PBEsol gives a (110)-oriented surface of Ba2Bi2Mg (space group Cmc2_1, #36) (slab thickness = 19.2 Å) an E_surf of 0.7 J/m^2.
LDA predicts that a (010)-oriented surface of FeGeMn (space group Pmmn, #59) (slab thickness = 9.4 Å) has a net magnetic moment μ of 1.7 μB per atom.
PBEsol gives Ge4La6PdPt3 (space group C2, #5) a cell volume per atom of 25 Å3/atom.
r2SCAN gives Sr3NbFe2O9 (space group P-3m1) a unit cell dimension a of 5.544 Å and a c-axis lattice parameter of 6.816 Å.
r2SCAN predicts that CoPtW2 (space group I4/mmm, #139) has a DOS within ~0.2 eV of EF of 0.657 states/eV per atom and a mean carrier speed at the Fermi energy of 4.969 10⁵ m/s.
HSE06 predicts that CdNbO6V (space group Amm2, #38) has an enthalpy of formation of -2.2 eV per atom.
rVV10 gives BrCoTe (space group C2/m, #12) a cell volume per atom of 24 Å3/atom.
PBEsol gives a (100) film of CuAl8 (about 8 Å thick ({110} on the underlying cubic axes), with Ga for the outermost Al) a theoretical VBM–CBM gap of 0.0 eV.